Relaxed structures from a DFT study of atomic H adsorbed on Al-terminated Al3Ta(110) precovered with 17.2 F per nm²

They can include metastable forms and reference structures, such as a clean host or a free molecule. Learned potentials proposed many of the starting structures, and made any amorphous part.

A slab (Al66F24HTa18), relaxed in rev-vdW-DF2 with the first 48 atoms held:
109
Lattice="10.8783 0 0 -2.7196 12.8247 0 0 0 22.5" pbc="T T F"
Al 1.36 2.138 6
Al 4.079 2.138 6
Al 6.799 2.138 6
Al 9.518 2.138 6
Al -1.36 6.412 6
Al 1.36 6.412 6
Al 4.079 6.412 6
Al 6.799 6.412 6
Al -1.36 10.687 6
Al 1.36 10.687 6
Al 4.079 10.687 6
Al 6.799 10.687 6
Al 0 0 7.36
Ta 2.72 0 7.36
Al 5.439 0 7.36
Ta 8.159 0 7.36
Ta 0 4.275 7.36
Al 2.72 4.275 7.36
Ta 5.439 4.275 7.36
Al 8.159 4.275 7.36
Al 0 8.55 7.36
Ta 2.72 8.55 7.36
Al 5.439 8.55 7.36
Ta 8.159 8.55 7.36
Al 1.36 2.138 8.72
Al 4.079 2.138 8.72
Al 6.799 2.138 8.72
Al 9.518 2.138 8.72
Al -1.36 6.412 8.72
Al 1.36 6.412 8.72
Al 4.079 6.412 8.72
Al 6.799 6.412 8.72
Al -1.36 10.687 8.72
Al 1.36 10.687 8.72
Al 4.079 10.687 8.72
Al 6.799 10.687 8.72
Ta 0 0 10.079
Al 2.72 0 10.079
Ta 5.439 0 10.079
Al 8.159 0 10.079
Al 0 4.275 10.079
Ta 2.72 4.275 10.079
Al 5.439 4.275 10.079
Ta 8.159 4.275 10.079
Ta 0 8.55 10.079
Al 2.72 8.55 10.079
Ta 5.439 8.55 10.079
Al 8.159 8.55 10.079
Al 3.996 6.444 11.446
Al 6.814 6.441 11.435
Al -1.348 10.684 11.422
Al 6.806 10.697 11.419
Al 1.34 2.106 11.528
Al 9.477 2.111 11.525
Al -1.347 6.43 11.501
Al 4.088 10.641 11.545
Al 1.365 10.669 11.485
Al 4.09 2.161 11.563
Al 6.774 2.154 11.589
Al 1.364 6.357 11.552
Ta -0.018 4.219 12.703
Ta 5.362 4.486 12.725
Ta 2.691 8.58 12.705
Ta 8.154 8.595 12.669
Ta 5.411 12.748 12.656
Ta 0.089 12.784 12.678
Al 7.95 4.337 12.816
Al 5.504 8.288 12.812
Al -0.117 8.554 12.812
Al 5.459 0.129 12.904
Al 10.793 0.082 13.039
Al 2.678 4.015 13.065
H 2.009 1.162 13.79
F 9.12 4.439 14.15
F 1.046 8.03 14.105
Al 6.562 10.495 14.082
F -1.472 11.803 14.073
Al 3.9 6.169 14.388
F 2.414 10.064 14.392
F 3.701 7.96 14.505
F -0.124 0.833 14.786
Al 5.82 2.928 14.807
F 2.896 3.135 14.755
Al -1.685 10.037 14.781
Al 0.84 5.499 14.862
Al 8.897 7.348 14.892
Al 1.371 11.45 14.854
Al 8.769 1.191 14.958
Al 6.341 5.504 15.039
Al 4.444 11.864 15.001
Al 3.099 1.342 15.162
Al 0.423 2.784 15.165
F 7.278 2.133 15.433
F 0.019 10.329 15.408
F 5.205 10.289 15.41
F 2.412 6.061 15.499
F -0.497 6.496 15.557
F 7.743 10.803 15.555
F 4.713 1.881 15.807
F 7.755 6.282 15.824
F 9.667 2.477 15.94
F 5.035 6.417 15.87
F 2.909 11.835 15.924
F -1.762 8.682 16.103
F 0.551 12.638 16.1
F 1.62 1.798 16.172
F 6.177 4.144 16.212
F 0.676 4.27 16.232
F 5.491 12.806 16.238

A slab (Al66F24HTa18), relaxed in rev-vdW-DF2 with the first 48 atoms held:
109
Lattice="10.8783 0 0 -2.7196 12.8247 0 0 0 22.5" pbc="T T F"
Al 1.36 2.138 6
Al 4.079 2.138 6
Al 6.799 2.138 6
Al 9.518 2.138 6
Al -1.36 6.412 6
Al 1.36 6.412 6
Al 4.079 6.412 6
Al 6.799 6.412 6
Al -1.36 10.687 6
Al 1.36 10.687 6
Al 4.079 10.687 6
Al 6.799 10.687 6
Al 0 0 7.36
Ta 2.72 0 7.36
Al 5.439 0 7.36
Ta 8.159 0 7.36
Ta 0 4.275 7.36
Al 2.72 4.275 7.36
Ta 5.439 4.275 7.36
Al 8.159 4.275 7.36
Al 0 8.55 7.36
Ta 2.72 8.55 7.36
Al 5.439 8.55 7.36
Ta 8.159 8.55 7.36
Al 1.36 2.138 8.72
Al 4.079 2.138 8.72
Al 6.799 2.138 8.72
Al 9.518 2.138 8.72
Al -1.36 6.412 8.72
Al 1.36 6.412 8.72
Al 4.079 6.412 8.72
Al 6.799 6.412 8.72
Al -1.36 10.687 8.72
Al 1.36 10.687 8.72
Al 4.079 10.687 8.72
Al 6.799 10.687 8.72
Ta 0 0 10.079
Al 2.72 0 10.079
Ta 5.439 0 10.079
Al 8.159 0 10.079
Al 0 4.275 10.079
Ta 2.72 4.275 10.079
Al 5.439 4.275 10.079
Ta 8.159 4.275 10.079
Ta 0 8.55 10.079
Al 2.72 8.55 10.079
Ta 5.439 8.55 10.079
Al 8.159 8.55 10.079
Al 6.832 6.454 11.348
Al 4.016 6.495 11.444
Al -1.337 10.679 11.428
Al 6.809 10.665 11.393
Al 9.479 2.102 11.49
Al -1.332 6.428 11.509
Al 1.362 6.372 11.509
Al 4.084 10.613 11.537
Al 1.36 10.665 11.495
Al 1.332 2.087 11.559
Al 4.091 2.18 11.6
Al 6.792 2.189 11.639
Ta 5.435 12.722 12.642
Ta -0.022 4.214 12.671
Ta 2.628 8.559 12.678
Ta 8.183 8.59 12.65
Ta 0.096 12.782 12.682
Ta 5.332 4.583 12.811
Al -0.114 8.572 12.849
Al 5.475 0.107 12.882
Al 2.643 4.192 12.901
Al 7.934 4.489 12.856
Al 8.066 12.778 12.902
Al 5.91 7.524 13.489
H 2.098 1.305 13.654
Al 6.508 10.361 13.995
F 9.137 4.207 14.127
F 1.002 7.901 14.121
F -1.601 11.979 14.141
F 3.758 7.789 14.395
F 2.332 9.938 14.423
Al 3.714 5.961 14.585
Al 8.728 1.147 14.84
Al 5.916 2.99 14.819
Al 0.664 5.569 14.825
Al -1.781 10.038 14.784
Al 1.346 11.389 14.84
Al 8.748 7.317 14.949
Al 0.756 2.821 15.023
Al 4.445 11.806 14.952
Al 3.151 1.247 15.141
F 2.736 3.049 15.195
F 5.145 10.19 15.308
F 7.468 2.292 15.391
Al 6.175 5.58 15.448
F 6.077 7.449 15.381
F -0.086 10.352 15.405
F 7.64 10.803 15.522
F 10.01 2.077 15.632
F 2.174 6.138 15.551
F -0.595 6.541 15.612
F 4.839 1.8 15.659
F 1.423 1.337 15.888
F 7.886 5.991 15.913
F 2.925 11.735 15.87
F 8.963 8.682 16.121
F 0.558 4.222 16.158
F 4.511 5.838 16.215
F 0.666 12.599 16.151
F 5.417 12.797 16.17
F 6.19 4.046 16.375

A slab (Al66F24HTa18), relaxed in rev-vdW-DF2 with the first 48 atoms held:
109
Lattice="10.8783 0 0 -2.7196 12.8247 0 0 0 22.5" pbc="T T F"
Al 1.36 2.138 6
Al 4.079 2.138 6
Al 6.799 2.138 6
Al 9.518 2.138 6
Al -1.36 6.412 6
Al 1.36 6.412 6
Al 4.079 6.412 6
Al 6.799 6.412 6
Al -1.36 10.687 6
Al 1.36 10.687 6
Al 4.079 10.687 6
Al 6.799 10.687 6
Al 0 0 7.36
Ta 2.72 0 7.36
Al 5.439 0 7.36
Ta 8.159 0 7.36
Ta 0 4.275 7.36
Al 2.72 4.275 7.36
Ta 5.439 4.275 7.36
Al 8.159 4.275 7.36
Al 0 8.55 7.36
Ta 2.72 8.55 7.36
Al 5.439 8.55 7.36
Ta 8.159 8.55 7.36
Al 1.36 2.138 8.72
Al 4.079 2.138 8.72
Al 6.799 2.138 8.72
Al 9.518 2.138 8.72
Al -1.36 6.412 8.72
Al 1.36 6.412 8.72
Al 4.079 6.412 8.72
Al 6.799 6.412 8.72
Al -1.36 10.687 8.72
Al 1.36 10.687 8.72
Al 4.079 10.687 8.72
Al 6.799 10.687 8.72
Ta 0 0 10.079
Al 2.72 0 10.079
Ta 5.439 0 10.079
Al 8.159 0 10.079
Al 0 4.275 10.079
Ta 2.72 4.275 10.079
Al 5.439 4.275 10.079
Ta 8.159 4.275 10.079
Ta 0 8.55 10.079
Al 2.72 8.55 10.079
Ta 5.439 8.55 10.079
Al 8.159 8.55 10.079
Al 1.388 2.127 11.39
Al 9.422 2.136 11.372
Al 6.764 6.444 11.427
Al 4.064 10.722 11.374
Al 1.367 10.754 11.45
Al 4.086 2.142 11.497
Al 4.029 6.473 11.499
Al -1.339 10.67 11.532
Al 6.845 10.706 11.519
Al 6.78 2.185 11.64
Al 9.479 6.311 11.63
Al 1.345 6.365 11.617
Ta 2.738 0.046 12.69
Ta 0.006 4.047 12.718
Ta 8.206 8.537 12.69
Ta 2.749 8.655 12.667
Ta 5.447 12.763 12.662
Ta 5.332 4.421 12.769
Al 5.331 8.632 12.778
Al 10.725 0.436 12.868
Al 2.66 4.124 12.885
Al 7.973 4.417 12.908
Al -0.039 8.374 12.926
Al 5.479 0.208 12.99
H 4.306 3.317 13.795
F 1.051 9.499 14.043
F 6.508 8.395 14.112
Al 4.042 10.764 14.056
F -1.69 12.719 14.118
F 8.954 3.515 14.152
Al 3.67 6.385 14.276
F 0.29 7.284 14.722
F 2.867 7.943 14.679
Al 1.037 11.329 14.704
F 5.494 1.179 14.755
Al 8.601 1.509 14.816
Al -1.839 9.872 14.848
Al 9.153 7.132 14.922
Al 6.333 11.676 14.937
Al 0.736 2.766 14.995
Al 0.624 5.425 14.963
Al 6.189 5.693 14.951
Al 3.537 1.209 15.092
Al 5.805 3.042 15.089
F 2.662 10.861 15.322
F 2.355 5.746 15.424
F 5.177 10.417 15.519
F 4.884 6.734 15.632
F -0.433 10.696 15.591
F 10.151 1.999 15.699
F 7.564 6.547 15.656
F 7.79 10.887 15.674
F 1.924 1.727 15.825
F 7.361 2.372 15.804
F -0.983 5.778 15.875
F 4.27 2.612 16.044
F -1.712 8.527 16.124
F 8.733 0.084 16.178
F 1.041 12.623 16.161
F 0.794 4.054 16.256
F 6.083 4.451 16.272

A slab (Al66F24HTa18), relaxed in rev-vdW-DF2 with the first 48 atoms held:
109
Lattice="10.8783 0 0 -2.7196 12.8247 0 0 0 22.5" pbc="T T F"
Al 1.36 2.138 6
Al 4.079 2.138 6
Al 6.799 2.138 6
Al 9.518 2.138 6
Al -1.36 6.412 6
Al 1.36 6.412 6
Al 4.079 6.412 6
Al 6.799 6.412 6
Al -1.36 10.687 6
Al 1.36 10.687 6
Al 4.079 10.687 6
Al 6.799 10.687 6
Al 0 0 7.36
Ta 2.72 0 7.36
Al 5.439 0 7.36
Ta 8.159 0 7.36
Ta 0 4.275 7.36
Al 2.72 4.275 7.36
Ta 5.439 4.275 7.36
Al 8.159 4.275 7.36
Al 0 8.55 7.36
Ta 2.72 8.55 7.36
Al 5.439 8.55 7.36
Ta 8.159 8.55 7.36
Al 1.36 2.138 8.72
Al 4.079 2.138 8.72
Al 6.799 2.138 8.72
Al 9.518 2.138 8.72
Al -1.36 6.412 8.72
Al 1.36 6.412 8.72
Al 4.079 6.412 8.72
Al 6.799 6.412 8.72
Al -1.36 10.687 8.72
Al 1.36 10.687 8.72
Al 4.079 10.687 8.72
Al 6.799 10.687 8.72
Ta 0 0 10.079
Al 2.72 0 10.079
Ta 5.439 0 10.079
Al 8.159 0 10.079
Al 0 4.275 10.079
Ta 2.72 4.275 10.079
Al 5.439 4.275 10.079
Ta 8.159 4.275 10.079
Ta 0 8.55 10.079
Al 2.72 8.55 10.079
Ta 5.439 8.55 10.079
Al 8.159 8.55 10.079
Al 1.342 2.128 11.432
Al 9.433 2.137 11.383
Al 6.743 6.441 11.44
Al 4.099 10.703 11.378
Al 9.511 6.353 11.476
Al 4.045 6.467 11.471
Al -1.319 10.63 11.531
Al 1.382 10.741 11.464
Al 4.081 2.149 11.555
Al 1.364 6.362 11.59
Al 6.851 10.683 11.593
Al 6.772 2.196 11.651
Ta 2.722 0.013 12.687
Ta -0.063 4.131 12.691
Ta 5.315 4.425 12.749
Ta 8.222 8.467 12.688
Ta 2.841 8.627 12.662
Ta 5.446 12.786 12.662
Al 10.727 0.319 12.847
Al 7.892 4.468 12.854
Al 5.495 8.498 12.853
Al 5.454 0.226 13.033
Al 2.658 4.018 13.013
Al -0.015 8.223 13.062
F 1.131 9.484 13.98
Al 4.09 10.736 14.03
F 9.072 4.002 14.091
H 6.943 8.469 14.058
F -1.699 12.559 14.084
Al 3.697 6.3 14.286
F 2.942 7.899 14.649
F 5.519 1.066 14.735
F 2.607 3.06 14.693
F 0.475 7.293 14.663
Al 1.051 11.304 14.703
Al -1.898 9.824 14.81
Al 8.529 1.375 14.885
Al 6.386 11.625 14.888
Al 0.643 5.484 14.981
Al 6.116 5.515 15.046
Al 8.826 7.132 14.965
Al 0.743 2.776 15.062
Al 5.686 2.909 15.099
Al 3.292 1.181 15.232
F 2.704 10.862 15.29
F 2.369 5.726 15.467
F 5.24 10.362 15.481
F -0.425 10.578 15.516
F 10.01 2.138 15.621
F 4.866 6.649 15.683
F 7.826 10.903 15.688
F 7.345 2.368 15.771
F -1 5.893 15.773
F 7.439 6.398 15.852
F 1.611 1.435 15.988
F 9.027 8.511 16.142
F 8.785 0.028 16.185
F 4.307 2.322 16.23
F 0.964 12.519 16.176
F 0.707 4.099 16.283
F 5.951 4.299 16.356

A slab (Al66F24Ta18), relaxed in rev-vdW-DF2 with the first 48 atoms held:
108
Lattice="10.8783 0 0 -2.7196 12.8247 0 0 0 22.5" pbc="T T F"
Al 1.36 2.138 6
Al 4.079 2.138 6
Al 6.799 2.138 6
Al 9.518 2.138 6
Al -1.36 6.412 6
Al 1.36 6.412 6
Al 4.079 6.412 6
Al 6.799 6.412 6
Al -1.36 10.687 6
Al 1.36 10.687 6
Al 4.079 10.687 6
Al 6.799 10.687 6
Al 0 0 7.36
Ta 2.72 0 7.36
Al 5.439 0 7.36
Ta 8.159 0 7.36
Ta 0 4.275 7.36
Al 2.72 4.275 7.36
Ta 5.439 4.275 7.36
Al 8.159 4.275 7.36
Al 0 8.55 7.36
Ta 2.72 8.55 7.36
Al 5.439 8.55 7.36
Ta 8.159 8.55 7.36
Al 1.36 2.138 8.72
Al 4.079 2.138 8.72
Al 6.799 2.138 8.72
Al 9.518 2.138 8.72
Al -1.36 6.412 8.72
Al 1.36 6.412 8.72
Al 4.079 6.412 8.72
Al 6.799 6.412 8.72
Al -1.36 10.687 8.72
Al 1.36 10.687 8.72
Al 4.079 10.687 8.72
Al 6.799 10.687 8.72
Ta 0 0 10.079
Al 2.72 0 10.079
Ta 5.439 0 10.079
Al 8.159 0 10.079
Al 0 4.275 10.079
Ta 2.72 4.275 10.079
Al 5.439 4.275 10.079
Ta 8.159 4.275 10.079
Ta 0 8.55 10.079
Al 2.72 8.55 10.079
Ta 5.439 8.55 10.079
Al 8.159 8.55 10.079
Al 3.994 6.449 11.444
Al 6.816 6.444 11.429
Al -1.363 10.68 11.414
Al 6.807 10.698 11.415
Al 9.469 2.119 11.507
Al -1.345 6.433 11.502
Al 4.095 10.639 11.541
Al 1.36 10.683 11.496
Al 1.348 2.079 11.592
Al 4.094 2.158 11.574
Al 6.771 2.152 11.598
Al 1.364 6.357 11.561
Ta 5.421 12.751 12.649
Ta -0.027 4.22 12.702
Ta 5.363 4.493 12.72
Ta 2.693 8.585 12.706
Ta 8.155 8.597 12.667
Ta 0.097 12.777 12.662
Al 7.948 4.346 12.816
Al 5.508 8.284 12.818
Al -0.115 8.576 12.812
Al 5.467 0.09 12.906
Al 10.8 0.119 13.029
Al 2.687 4.003 13.073
F 9.124 4.437 14.145
F 1.045 8.043 14.101
Al 6.582 10.506 14.073
F -1.455 11.847 14.051
Al 3.901 6.169 14.39
F 2.428 10.062 14.403
F 3.712 7.961 14.503
F -0.122 0.844 14.775
Al 5.809 2.939 14.808
F 2.835 3.186 14.765
Al -1.669 10.056 14.768
Al 0.844 5.481 14.874
Al 8.909 7.358 14.892
Al 1.401 11.469 14.867
Al 8.774 1.207 14.951
Al 3.085 1.317 15.044
Al 6.349 5.51 15.035
Al 4.47 11.868 15.004
Al 0.452 2.767 15.162
F 7.271 2.131 15.416
F 0.027 10.345 15.385
F 5.237 10.293 15.405
F 2.412 6.067 15.497
F 7.769 10.829 15.541
F -0.49 6.491 15.553
F 4.686 1.906 15.759
F 7.762 6.294 15.819
F 9.675 2.49 15.923
F 5.04 6.416 15.867
F 2.953 11.829 15.937
F 1.628 1.76 16.135
F -1.746 8.696 16.092
F 0.606 12.635 16.092
F 6.19 4.149 16.207
F 0.69 4.256 16.236
F 5.518 12.818 16.231
